DFT results

Calculations on an individual Ru ad-atom on Ru(0001) whose topmost layer has one in four atoms replaced by Ni with r2SCAN+rVV10 (remark: the added element's arrangement is assumed) yield a shortest adatom–Ru bond length at the global-minimum site of 2.34 Å, a height above the topmost atom of the clean surface at the most stable adsorption site of 1.63 Å, a Bader charge at the most stable site of -0.06 e and an absolute Hirshfeld spin moment of the adatom at its most stable site of 0.00 μB.